Cmcm Pd3S(001) on C2/m Al2O3(100) by r2SCAN+rVV10 (remark: this method failed a lab check: work of separation) -> work of separation 0.811 J/m²
Gd2Sn2O7(110) on CaCl2(010) by r2SCAN+rVV10 -> work of separation 0.728 J/m², shortest distance across 2.19 Å, interface dipole -1.33 eV